Ni on Si's site in 4H-SiC (P63mc) (4H polytype, charge +1, spin 1/2, on the hexagonal site of Si, about Cs symmetry, nucleus: Si with 4 C at 1.87 to 1.90 Å, 3.13 Å from the atom with the most spin) was studied in HSE06 hybrid DFT (remark: the isotropic part lacks core polarization), where its ²⁹Si isotropic hf coupling (Axx + Ayy + Azz)/3 equals -15.2 MHz and its axial spin-dipolar term b of the ²⁹Si A-tensor (A∥ = a_iso + 2b) equals -1.90 MHz.
Within r²SCAN on HSE06 geometries, a B–Mn defect pair (B_Si–Mnᵢ) in elemental silicon (Si) (charge +1, spin 5/2, about C3v symmetry, nucleus: Si with 1 B at 2.18 Å, 3 Si at 2.37 to 2.48 Å and 1 Mn at 2.60 Å, 2.6 Å from the atom with the most spin, mean of 3 alike) (remark: the isotropic part lacks core polarization) is found to have a ²⁹Si isotropic hf coupling (Axx + Ayy + Azz)/3 of -2.96 MHz and an axial spin-dipolar term b of the ²⁹Si A-tensor (A∥ = a_iso + 2b) of -1.72 MHz.
C substituting for Si (C_Si) in beta-trisilicon tetranitride (charge -1, spin 1/2, about C1 symmetry, nucleus: Si with 4 N at 1.72 to 1.77 Å, 3.0 Å from the atom with the most spin) was studied in PBEsol on HSE06 geometries (remark: this charge is never the stable one; the isotropic part lacks core polarization), where its ²⁹Si isotropic hf coupling (Axx + Ayy + Azz)/3 equals -88.9 MHz and its axial spin-dipolar term b of the ²⁹Si A-tensor (A∥ = a_iso + 2b) equals -4.16 MHz.
Ge substituting for Si (Ge_Si) in quartz (silicon(IV) oxide) (P3₂21, trigonal) (charge -1, spin 1/2, about C1 symmetry, nucleus: Si with 4 O at 1.60 to 1.64 Å, 2.97 Å from the atom with the most spin) was studied in PBEsol on HSE06 geometries (remark: a lower, rearranged state exists; the isotropic part lacks core polarization), where its ²⁹Si isotropic hf coupling (Axx + Ayy + Azz)/3 equals 6.84 MHz and its axial spin-dipolar term b of the ²⁹Si A-tensor (A∥ = a_iso + 2b) equals -0.57 MHz.